Calculated properties

Crystal	System	Method	Remark	Result
Mn-for-Si substitutional defect at the coincidence heterointerface between C54 TiSi$_2$(001) and two stacked graphene sheets	substituting for Si 2.0 Å from the interface plane, one solute atom per 0.59 nm², matched at 1:4 surface cells, rotated by 0.1°, graphene strained by -2.8% and -3.4%, with a the shortest axis and c the longest	r2SCAN+rVV10	not checked against measurements; an idealized interface, with no sites tried inside the graphene	segregation energy E$_{seg}$ (zero: solute substituting in bulk TiSi$_2$, negative: bound) -1.83 eV
Sb substituting for Si at the coincidence interface of C54 TiSi$_2$(001) with bcc Ta(110)	1 solute atom per 1.18 nm², 6:15 surface cell match, 10.7° rotation, Ta strained by 1.6% and 0.2%, a < b < c setting	RPBE	not checked against measurements; an idealized interface, with no sites tried inside the Ta	lowest segregation energy, referenced to a substitutional site in bulk TiSi$_2$ (negative values favour segregation) -0.67 eV
B substituting for Si at the coincidence interface of C54 TiSi2(001) with N-terminated wurtzite AlN(000-1)	one solute atom per 0.79 nm², matched at 4:9 surface cells, rotated by 0.1°, AlN strained by 2.5% and 1.9%, with a the shortest axis and c the longest	RPBE	not checked against measurements; an idealized interface, with no sites tried inside the AlN; a lower, rearranged form isn't counted; the solute relaxes over 1 Å off that site	lowest segregation energy, referenced to a substitutional site in bulk TiSi$_2$ (negative values favour segregation) -1.05 eV